DFT results

Calculations on substitutional Co (Co_{Si}) in hexagonal diamond Si (P63/mmc, No. 194) (1 in 36) with mBJ (remark: doubtful) yield a net spin magnetisation per cell of 0.500 μB and a largest on-site spin moment of 0.536 μB.